DFT results

Calculations on the gas-phase protolysis B(CH3)3 + CH3OH → B(CH3)2(OCH3) + CH4 with ωB97X-D3(BJ) yield a bond length r(B–C) (reactant 1, reacting bond) of 1.58 angstrom, a Mayer bond order of the reacting B-C bond in the first reactant of 1.19, a Hirshfeld charge of B in the first reactant of 0.20 e, a reacting H-O bond distance in reactant 2 of 0.96 angstrom and a MBO(H–O) for the reacting bond in the second reactant of 0.98.